First-principles data

DFT (r2SCAN) predicts that Sb4S3Se3 (P2/m) (remark: doubtful: the gap is so narrow that the bands may be inverted) has an electron effective mass of 0.17 m_e. r2SCAN+D4 gives CaMg2N2 (P-3m1) an electron effective mass of 0.25 m_e. TPSS predicts that ScGe2TaO6 (Fm-3m, No. 225) (at 1.5 GPa) has an electron effective mass of 0.28 m_e. DFT-PBE gives YHF2 (P4/mmm, No. 123) an electron effective mass of 1.91 m_e. DFT (r2SCAN) gives BaSrZr2O6 (P4/mmm, No. 123) an electron effective mass of 0.52 m_e. DFT (r2SCAN) predicts that InGaAl2N4 (P-4m2, No. 115) has an electron effective mass of 0.23 m_e. DFT-PBE predicts that HgPbSSe (P3m1, No. 156) (remark: doubtful: the gap is so narrow that the bands may be inverted) has an electron effective mass of 0.10 m_e. DFT (r2SCAN) predicts that GeSi2 (P3m1, No. 156) (+2% [0001] uniaxial strain, lateral dimensions fixed) has an electron effective mass of 0.28 m_e. LAK gives a nanosheet of germanium(II) selenide (+1.6% in-plane uniaxial strain perpendicular to the shortest lattice vector) (remark: doubtful: the k-points may have missed a band edge, or a crossing of bands) an electron effective mass of 0.33 m_e. DFT (r2SCAN) predicts that LaSc2S4I (P4/mmm, No. 123) has an electron effective mass of 0.77 m_e. rev-vdW-DF2 gives potassium metaarsenite (R-3m, No. 166) an electron effective mass of 0.38 m_e. PW91 gives InGa3O6 (Cm, No. 8) an electron effective mass of 0.20 m_e. RPBE predicts that K2ClBr (P4/mmm, No. 123) (at 4.5 GPa) has an electron effective mass of 0.43 m_e. DFT (r2SCAN) gives sodium bromide (Cmcm, No. 63) an electron effective mass of 0.35 m_e. DFT (r2SCAN) gives Tl2BiSbTe4 (C2/m, No. 12) an electron effective mass of 0.12 m_e. PBE+U predicts that Pb2ZnS2Se (P3m1, No. 156) has an electron effective mass of 0.28 m_e.